Calculations on orthorhombic CsBeAs (Imma, orthorhombic) (gap: HSE06, wavelength: 589, thickness: 500) with r2SCAN with independent particles and HSE06's gap yield an ion-clamped dielectric constant within the independent-particle approximation (IPA) of 5.68.
With r2SCAN+rVV10 with independent particles and HSE06's gap, we obtain for KCdSb (P63/mmc) an ion-clamped dielectric constant within the independent-particle approximation (IPA) of 10.59, a spread in the absorption edge across light polarizations of 1.54 eV, a theoretical maximum solar cell efficiency for a film 500 nm thick of 26.4 % and an α(589 nm) of 11.88 per μm.
Experiment gives GeTe (R3m) an electronic permittivity of 37 (crystalline, degenerate p-type). With r2SCAN+rVV10 with independent particles and G0W0's gap, we obtain for GeTe (Pnma) an ion-clamped dielectric constant within the independent-particle approximation (IPA) of 16.67.
Calculations on monoclinic Cs2Ag3Br7 (Pm, monoclinic) with r2SCAN+rVV10 with independent particles and HSE06's gap yield an ion-clamped dielectric constant within the independent-particle approximation (IPA) of 4.22, a spread in the absorption edge across light polarizations of 0.04 eV, a theoretical maximum solar cell efficiency for a film 500 nm thick of 20.2 % and an α(589 nm) of 2.95 per μm.
Experimentally, KN3 (I4/mcm) has an electronic permittivity of 2.3. With r2SCAN with independent particles and HSE06's gap, we obtain for monoclinic KN3 (C2/m, monoclinic) (gap: HSE06, wavelength: 589, thickness: 500) an ion-clamped dielectric constant within the independent-particle approximation (IPA) of 2.97.
With an independent-particle absorption spectrum (r2SCAN+rVV10, shifted to HSE06's gap), we obtain for RbKSe2 (P-62m) an ion-clamped dielectric constant within the independent-particle approximation (IPA) of 3.55, a Δn(ω→0) in the IPA of 0.344, a long-wavelength refractive index (IPA) of 1.89 and a computed offset of the absorption edge above E_g of 2.15 eV.
Calculations on tetragonal MgInGaTe4 (I-4, tetragonal) with r2SCAN+rVV10 with independent particles and r2SCAN+rVV10's gap yield an ion-clamped dielectric constant within the independent-particle approximation (IPA) of 8.52 and a spread in the absorption edge across light polarizations of 0.25 eV.
Calculations on rhombohedral RbBrF6 (R-3m, rhombohedral) with r2SCAN with independent particles and HSE06's gap yield an ion-clamped dielectric constant within the independent-particle approximation (IPA) of 2.88, an Abbe number V_d of 22.5, a spread in the absorption edge across light polarizations of 0.00 eV and an α(589 nm) of 0.00 per μm.
With r2SCAN+rVV10 with independent particles and r2SCAN+rVV10's gap, we obtain for tetragonal RbZn4As3 (P4/mmm, tetragonal) an ion-clamped dielectric constant within the independent-particle approximation (IPA) of 11.30 and a spread in the absorption edge across light polarizations of 0.12 eV.
Calculations on tetragonal LaSbO3 (I4mm, tetragonal) with r2SCAN with independent particles and G0W0's gap yield an ion-clamped dielectric constant within the independent-particle approximation (IPA) of 4.44.
With r2SCAN with independent particles and r2SCAN's gap, we obtain for trigonal Cs2HfF6 (P-3m1, trigonal) (gap: own, wavelength: 589, thickness: 500) an ion-clamped dielectric constant within the independent-particle approximation (IPA) of 2.40.
With r2SCAN with independent particles and HSE06's gap, we obtain for tetragonal Li3NbS4 (I-42m, tetragonal) an ion-clamped dielectric constant within the independent-particle approximation (IPA) of 4.92, an Abbe number V_d of 10.8, a spread in the absorption edge across light polarizations of 0.00 eV, a theoretical maximum solar cell efficiency for a film 500 nm thick of 0.9 % and an α(589 nm) of 0.00 per μm.